DFT results

DFT-r2SCAN predicts that Ir5Hf4Mg (P4/mmm, No. 123) has a hafnium 5d density of states at the Fermi energy per eV per hafnium atom of 0.44 and an iridium 5d density of states at the Fermi energy per eV per iridium atom of 0.47.

DFT-r2SCAN predicts that SrRu2O8 (C2/c) has a strontium 4d density of states at the Fermi energy per eV per strontium atom of 0.077, a ruthenium 4d density of states at the Fermi energy per eV per ruthenium atom of 1.07 and an oxygen 2p density of states at the Fermi energy per eV per oxygen atom of 0.43.

DFT-r2SCAN predicts that PdYGe2 (Cmcm, No. 63) has an yttrium 4d density of states at the Fermi energy per eV per yttrium atom of 0.40, a palladium 4d density of states at the Fermi energy per eV per palladium atom of 0.18, a germanium 4s density of states at the Fermi energy per eV per germanium atom of 0.048 and a germanium 4p density of states at the Fermi energy per eV per germanium atom of 0.22.

DFT-r2SCAN gives Al5MgSc6 (Cmmm, No. 65) a scandium 3d density of states at the Fermi energy per eV per scandium atom of 0.65 and an aluminum 3p density of states at the Fermi energy per eV per aluminum atom of 0.13.

DFT-r2SCAN predicts that Sr2Pt2Al (Fdd2) has a strontium 4d density of states at the Fermi energy per eV per strontium atom of 0.34, a platinum 5d density of states at the Fermi energy per eV per platinum atom of 0.19 and an aluminum 3p density of states at the Fermi energy per eV per aluminum atom of 0.83.

DFT-r2SCAN gives GaNi2Hf2 (P4/mbm, No. 127) a hafnium 5d density of states at the Fermi energy per eV per hafnium atom of 0.68, a nickel 3d density of states at the Fermi energy per eV per nickel atom of 0.34, a gallium 4s density of states at the Fermi energy per eV per gallium atom of 0.017 and a gallium 4p density of states at the Fermi energy per eV per gallium atom of 0.30.

DFT-r2SCAN predicts that SnZnPd6Ba2 (C2/m, No. 12) has a barium 5d density of states at the Fermi energy per eV per barium atom of 0.18, a palladium 4d density of states at the Fermi energy per eV per palladium atom of 0.14, a zinc 3d density of states at the Fermi energy per eV per zinc atom of 0.007, a tin 5s density of states at the Fermi energy per eV per tin atom of 0.034 and a tin 5p density of states at the Fermi energy per eV per tin atom of 0.59.

DFT-r2SCAN gives Pd2Si (P-62m) a palladium 4d density of states at the Fermi energy per eV per palladium atom of 0.11 and a silicon 3p density of states at the Fermi energy per eV per silicon atom of 0.25.

r2SCAN+rVV10 predicts that La5GeS4 (I4/m, No. 87) has a lanthanum 5d density of states at the Fermi energy per eV per lanthanum atom of 0.61, a lanthanum 4f density of states at the Fermi energy per eV per lanthanum atom of 0.13, a germanium 4s density of states at the Fermi energy per eV per germanium atom of 0.003, a germanium 4p density of states at the Fermi energy per eV per germanium atom of 0.21 and a sulfur 3p density of states at the Fermi energy per eV per sulfur atom of 0.052.

DFT-r2SCAN predicts that USbS (P4/nmm, No. 129) has a uranium 6d density of states at the Fermi energy per eV per uranium atom of 0.099, a uranium 5f density of states at the Fermi energy per eV per uranium atom of 1.08, an antimony 5s density of states at the Fermi energy per eV per antimony atom of 0.042, an antimony 5p density of states at the Fermi energy per eV per antimony atom of 0.22 and a sulfur 3p density of states at the Fermi energy per eV per sulfur atom of 0.036.

DFT-r2SCAN gives Au10Mg (C2/m, No. 12) a gold 5d density of states at the Fermi energy per eV per gold atom of 0.077.

DFT-r2SCAN gives Pd3Pt2Cu4 (C2/m) a palladium 4d density of states at the Fermi energy per eV per palladium atom of 0.66, a platinum 5d density of states at the Fermi energy per eV per platinum atom of 0.74 and a copper 3d density of states at the Fermi energy per eV per copper atom of 0.28.